crystal; case; theory; remark; excess stress per face along the cell's 5.27 Å edge (positive if tensile) [N/m]; excess stress per face perpendicular to the cell's 5.27 Å edge (positive if tensile) [N/m]; magnitude of the shear excess stress per face along the cell's 5.27 Å edge [N/m]
free-standing ZrO2 slab (parent phase: polar orthorhombic Pca21, orientation: (011), cation layers: 4); 1×2 slab, polar c axis, 1 extra O²⁻ on the as-cut positive face and as many missing from the as-cut negative face per 76 Å² cell; r2SCAN+rVV10; "not checked against measurements; the film left that phase as it relaxed, and what it became depends on the search"; -2.19; 3.00; 0.23